{"compound": "orthorhombic Mn-Pt compound Mn3Pt5", "space_group": "Cmmm, no. 65", "system": "(001)-oriented surface", "method": "DFT-r2SCAN", "E_surf [J m⁻²]": 2.07}
{"compound": "tetragonal Sr-Al compound SrAl12", "space_group": "I4/mmm, no. 139", "system": "(301)-oriented surface", "method": "DFT-r2SCAN", "E_surf [J m⁻²]": 0.93}
{"compound": "double perovskite O6Sr2UZn", "system": "(011)-oriented surface", "method": "DFT-r2SCAN", "remark": "may be polar", "E_surf [J m⁻²]": 1.41}
{"compound": "monoclinic Bi8CoIn3Nb4O28", "space_group": "P2, no. 3", "system": "(011)-oriented surface, spin polarization neglected", "method": "DFT-r2SCAN", "remark": "may be polar", "E_surf [J m⁻²]": 0.86}
{"compound": "orthorhombic Ir-Al compound Ir3Al4", "space_group": "Pnma, no. 62", "system": "(011)-oriented surface", "method": "DFT-r2SCAN", "E_surf [J m⁻²]": 1.69}
{"compound": "orthorhombic lithium indium sulfide (LiInS2)", "space_group": "Pna2_1, no. 33", "system": "(011)-oriented surface", "method": "DFT-r2SCAN", "E_surf [J m⁻²]": 0.59}
{"compound": "tetragonal AsGeTe2", "space_group": "P4/mmm, no. 123", "system": "(102)-oriented surface", "method": "r²SCAN+rVV10", "remark": "perhaps lowered by a distortion", "E_surf [J m⁻²]": 0.32}
{"compound": "monoclinic Fe-Co-In compound FeCo6In3", "space_group": "P2_1/m, no. 11", "system": "(100)-oriented surface", "method": "DFT-r2SCAN", "E_surf [J m⁻²]": 1.05}
{"compound": "orthorhombic Ca-Pt-Cu compound CaPtCu", "space_group": "Imma, no. 74", "system": "(211)-oriented surface", "method": "r²SCAN+rVV10", "E_surf [J m⁻²]": 1.41}
{"compound": "tetragonal lead lanthanum telluride (PbLa5Te4)", "space_group": "I4/m, no. 87", "system": "(001)-oriented surface", "method": "r²SCAN+rVV10", "E_surf [J m⁻²]": 0.63}
{"compound": "Rb3BAs2", "space_group": "C2/c", "system": "(001) surface", "method": "DFT-r2SCAN", "E_surf [J m⁻²]": 0.24}
{"compound": "orthorhombic scandium gallium phosphide (Sc2GaP)", "space_group": "Cmcm, no. 63", "system": "(010)-oriented surface", "method": "DFT-r2SCAN", "E_surf [J m⁻²]": 1.00}
{"compound": "monoclinic Cd2SeTe3Zn2", "space_group": "C2, no. 5", "system": "(11-1)-oriented surface", "method": "DFT-r2SCAN", "E_surf [J m⁻²]": 0.30}
{"compound": "Bi8CuIn3Nb4O28", "space_group": "P1", "system": "(011) surface", "method": "DFT-r2SCAN", "remark": "may be polar", "E_surf [J m⁻²]": 0.71}
{"compound": "trigonal ordered Ge0.125Si0.875O2", "space_group": "P3_121, no. 152", "system": "(01-11)-oriented surface", "method": "DFT-r2SCAN", "E_surf [J m⁻²]": 1.19}
{"compound": "monoclinic Ca2O8P2Zn", "space_group": "C2/m, no. 12", "system": "(001)-oriented surface", "method": "DFT-r2SCAN", "E_surf [J m⁻²]": 0.43}